Simulation summary

Crystal, Space group, Method, Calculated band gap Eg [eV], measured
RbLaSeS, R3m, r2SCAN+rVV10, 2.68, -
BaAsF, C2/m, HSE06, 0.00, -
RbNiH3, P63/mmc, HSE06, 2.93, -
BiScTe3, R3m, GW (G₀W₀@r2SCAN), 1.45, -
Ca2MgSe3, Immm, r²SCAN, 2.76, -
Mg₃ZnGa₁₂, P4/mmm, r²SCAN, 0.00, -
CeIn₂, Imma, r²SCAN, 0.00, -
Cs2GeSe4, C2/m, HSE06, 2.58, -
CsBa₂I₅, Immm, r2SCAN+rVV10, 3.42, -
LiTl₂PbBr₅, Cmc2₁, r2SCAN+rVV10, 2.58, -
Y₂CSe, R3̄m, HSE06, 0.37, -
Bi₂ZnO₄, P4₂/mbc, HSE06, 3.58, -
BaZr(AsO₄)₂, C2/m, GW (G₀W₀@r2SCAN), 6.96, -
CsLiBr₂, P4/nmm, HSE06, 5.53, -
KNa₃(SeO₃)₂, P3̄, HSE06, 5.54, -
Mg2In3TiS8, R-3m, HSE06, 1.88, -
InCrTe₂, R3̄m, HSE06, 0.00, -
Ba₂FeSbO₆, Fm3̄m, HSE06, 3.35, -
Ca₂RhIrO₆, C2/m, HSE06, 0.00, -
La₃FeSiS₇, P6₃, r²SCAN, 0.40, -
Ta₂ZnAl₃, P6₃/mmc, r²SCAN, 0.00, -
Fr2Rb2CdSb2, R-3m, HSE06, 1.02, -
beta-gallium monosulfide, -, GW (G₀W₀@r2SCAN), 2.81, band gap = 2.5 eV
Na2CdPaSe4, P2/m, HSE06, 2.10, -